Relaxed structures from a DFT study of these cases:
- (cyclopentadienyl)trimethoxohafnium adsorbed on a full inhibitor layer of (dimethylamino)trimethylsilane (bound by SiMe3(NMe2) → SiC5H14N* + ½ H2; 1.9 per nm²) on bare Ru(0001)
- the reaction HfCp(OMe)3 → Hf(C5H5)(OMe)2* + OMe* (HfCp(OMe)3 = (cyclopentadienyl)trimethoxohafnium) at a full inhibitor layer of (dimethylamino)trimethylsilane (bound by SiMe3(NMe2) → SiC5H14N* + ½ H2; 1.9 per nm²) on bare Ru(0001)
- the reaction HfCp(OMe)3 → C8H13HfO3* + H* (by C-H scission; HfCp(OMe)3 = (cyclopentadienyl)trimethoxohafnium) at a full inhibitor layer of (dimethylamino)trimethylsilane (bound by SiMe3(NMe2) → SiC5H14N* + ½ H2; 1.9 per nm²) on bare Ru(0001)
- the reaction [C5H14NSi]* + HfCp(OMe)3 → OMe* + [C5H14NSi]Hf(C5H5)(OMe)2* (HfCp(OMe)3 = (cyclopentadienyl)trimethoxohafnium) at a full inhibitor layer of (dimethylamino)trimethylsilane (bound by SiMe3(NMe2) → SiC5H14N* + ½ H2; 1.9 per nm²) on bare Ru(0001)
- (cyclopentadienyl)trimethoxohafnium adsorbed on a full inhibitor layer of (dimethylamino)trimethylsilane (bound by SiMe3(NMe2) → SiC5H14N* + ½ H2; 1.9 per nm²), less one molecule per cell, on bare Ru(0001)
- the reaction HfCp(OMe)3 → C8H13HfO3* + H* (by C-H scission; HfCp(OMe)3 = (cyclopentadienyl)trimethoxohafnium) at a full inhibitor layer of (dimethylamino)trimethylsilane (bound by SiMe3(NMe2) → SiC5H14N* + ½ H2; 1.9 per nm²), less one molecule per cell, on bare Ru(0001)

They can include metastable forms and reference structures, such as a clean host or a free molecule. Learned potentials proposed many of the starting structures, and made any amorphous part.

A slab (C23H56HfN3O3Ru100Si3), relaxed in r2SCAN+rVV10 with the first 50 atoms held:
189
Lattice="13.485 0 0 -6.7425 11.6784 0 0 0 30" pbc="T T F"
Ru 0 1.557 6
Ru 2.697 1.557 6
Ru 5.394 1.557 6
Ru 8.091 1.557 6
Ru 10.788 1.557 6
Ru -1.349 3.893 6
Ru 1.348 3.893 6
Ru 4.045 3.893 6
Ru 6.742 3.893 6
Ru 9.439 3.893 6
Ru -2.697 6.229 6
Ru 0 6.229 6
Ru 2.697 6.229 6
Ru 5.394 6.229 6
Ru 8.091 6.229 6
Ru -4.046 8.564 6
Ru -1.349 8.564 6
Ru 1.348 8.564 6
Ru 4.045 8.564 6
Ru 6.742 8.564 6
Ru -5.394 10.9 6
Ru -2.697 10.9 6
Ru 0 10.9 6
Ru 2.697 10.9 6
Ru 5.394 10.9 6
Ru 1.348 0.779 8.126
Ru 4.045 0.779 8.126
Ru 6.742 0.779 8.126
Ru 9.439 0.779 8.126
Ru 12.136 0.779 8.126
Ru 0 3.114 8.126
Ru 2.697 3.114 8.126
Ru 5.394 3.114 8.126
Ru 8.091 3.114 8.126
Ru 10.788 3.114 8.126
Ru -1.349 5.45 8.126
Ru 1.348 5.45 8.126
Ru 4.045 5.45 8.126
Ru 6.742 5.45 8.126
Ru 9.439 5.45 8.126
Ru -2.697 7.786 8.126
Ru 0 7.786 8.126
Ru 2.697 7.786 8.126
Ru 5.394 7.786 8.126
Ru 8.091 7.786 8.126
Ru -4.046 10.121 8.126
Ru -1.349 10.121 8.126
Ru 1.348 10.121 8.126
Ru 4.045 10.121 8.126
Ru 6.742 10.121 8.126
Ru 2.692 1.566 10.239
Ru 5.396 1.571 10.243
Ru 8.097 1.558 10.248
Ru 9.441 3.888 10.249
Ru -2.685 6.221 10.244
Ru 0 6.228 10.25
Ru -1.337 8.561 10.24
Ru 6.734 8.557 10.242
Ru 0.006 10.888 10.25
Ru 5.383 10.893 10.245
Ru 0.008 1.567 10.251
Ru 10.783 1.558 10.251
Ru -1.338 3.888 10.253
Ru 1.348 3.885 10.263
Ru 4.045 3.892 10.25
Ru 6.74 3.902 10.254
Ru 2.697 6.226 10.259
Ru 5.403 6.232 10.263
Ru 8.078 6.23 10.25
Ru -4.058 8.57 10.253
Ru 1.343 8.569 10.262
Ru 4.045 8.565 10.251
Ru -5.383 10.908 10.253
Ru -2.697 10.885 10.251
Ru 2.688 10.894 10.256
Ru 12.129 0.745 12.294
Ru 1.305 0.756 12.339
Ru 4.04 0.769 12.299
Ru 6.721 0.803 12.292
Ru 9.448 0.802 12.292
Ru 2.719 3.12 12.297
Ru 5.358 3.134 12.285
Ru 8.112 3.091 12.29
Ru 10.762 3.106 12.29
Ru 4.027 5.446 12.299
Ru -1.312 5.467 12.287
Ru 1.359 5.47 12.297
Ru 9.477 5.458 12.291
Ru -2.695 7.798 12.3
Ru -0.003 7.76 12.296
Ru 2.714 7.767 12.297
Ru 5.373 7.802 12.299
Ru 8.139 7.757 12.339
Ru -4.047 10.119 12.299
Ru 4.045 10.085 12.289
Ru 6.757 10.111 12.301
Ru -1.35 10.172 12.336
Ru 0.002 3.145 12.411
Ru 6.72 5.433 12.41
Ru 1.372 10.1 12.412
C 0.042 0.224 14.037
C 9.239 6.927 14.032
C -1.194 11.56 14.012
H 6.326 0.745 14.141
H 9.624 5.832 14.148
H 12.387 0.44 14.153
H 4.629 0.348 14.437
H -3.4 7.503 14.467
H 6.858 10.879 14.467
N -0.051 3.086 14.748
N 6.823 5.393 14.729
N 1.291 10.141 14.736
H 11.39 2.492 14.815
H 6.724 3.289 14.786
H 8.376 3.934 14.803
H -1.814 4.241 14.809
H 8.669 0.491 14.861
H 1.143 8.033 14.944
H 3.226 10.967 14.861
H 3.022 2.082 14.953
H 1.787 4.113 15.025
H 4.853 4.681 14.991
H 0.352 5.146 14.954
H 5 6.442 15
H -1.198 8.077 14.97
H 6.119 8.557 14.959
H 2.79 8.676 14.978
C -1.445 3.286 15.201
C 7.359 4.09 15.182
C 2.219 11.181 15.235
Si 0.602 1.479 15.293
C 0.742 4.191 15.329
C 5.477 5.518 15.327
Si 7.87 6.772 15.284
C 1.758 8.859 15.306
Si -0.421 10.445 15.287
C 2.416 1.58 15.711
C 6.867 8.285 15.709
C -1.283 8.856 15.732
H 2.787 0.552 15.793
H 7.566 9.125 15.791
H -2.349 9.081 15.855
H 2.466 6.275 16.083
H -1.509 3.306 16.297
H 7.366 4.024 16.278
H 2.241 11.199 16.333
H 0.666 4.193 16.427
H 5.532 5.498 16.425
H 1.726 8.892 16.405
H 2.567 2.067 16.68
H 6.382 8.15 16.681
H -0.897 8.482 16.685
H 6.853 0.701 16.819
H 12.183 0.852 16.819
H 9.365 5.448 16.824
H -1.33 6.031 16.818
C -0.233 1.048 16.928
C 8.654 6.271 16.923
C -0.349 11.393 16.909
C 2.969 6.26 17.04
H 3.933 8.262 17.122
H 0.23 0.135 17.317
H 9.202 7.135 17.311
H -1.377 11.541 17.257
C 3.753 7.302 17.583
H -0.105 1.825 17.689
H 7.909 5.994 17.675
H 0.175 10.826 17.683
H 2.477 4.237 17.843
C -1.209 6.038 17.907
C 2.982 5.184 17.965
H -1.286 5.006 18.271
H -2.036 6.613 18.336
O 0.012 6.604 18.268
H 3.323 10.17 18.441
C 4.247 6.879 18.84
Hf 1.712 7.06 19.035
O 1.724 9.006 19.044
C 3.773 5.567 19.072
C 2.544 10.123 19.215
H 1.952 11.042 19.15
H 4.857 7.465 19.512
H 3.957 4.971 19.953
H 3.039 10.11 20.194
O 1.574 6.582 20.892
H 3.005 5.771 22.135
C 1.935 6.014 22.11
H 1.371 5.093 22.291
H 1.727 6.707 22.931
